DFT results

compound  symmetry  functional  atomic volume [A^3/atom]
Ga2O5Ti  P21/c  HSE06  11
CaMg7WO4(SO4)7  P1  r2SCAN0  12